Simulation summary

amorphous Ge24As15S32Te29 was studied in r2SCAN with HSE06's shift (remark: a learned potential made the glass), where its index of refraction at 1550 nm equals 3.053.